DFT results

r2SCAN ΔSCF on HSE06 geometries run on Si₂N₂O/Si(001) interface, Si atom (bonded to 1 O at 1.67 Å, 2 N at 1.73 to 1.77 Å and 1 Si at 2.36 Å; 1.3 Å from the defect's centre; 1.1 Å into the amorphous Si2N2O from the interface) at an O vacancy (charge 0; 0.5 Å into the amorphous Si2N2O from the interface) in a stack (remark: atoms' shifts narrowly missed their lab check; one small model of the interface; the frozen core made Si's shifts 12% too large in test molecules) finished: core-level Si 2p binding-energy shift (relative to the same atom without the defect) = -0.62 eV
r2SCAN ΔSCF on HSE06 geometries run on SiO2 on Si0.75Ge0.25(001) strained to Si, Si atom (bonded to 4 Si at 2.34 to 2.62 Å; 2.1 Å from the defect's centre; 3.4 Å into the Si0.75Ge0.25 from the interface) at a Ge vacancy (charge -1; spin moment 1 μB; 2.1 Å into the Si0.75Ge0.25 from the interface) in a stack (remark: atoms' shifts narrowly missed their lab check; one small model of the interface; the alloy is an ordered stand-in; the mean of any spin-split line; the frozen core made Si's shifts 12% too large in test molecules) finished: core-level Si 2p binding-energy shift (relative to the same atom without the defect) = -0.90 eV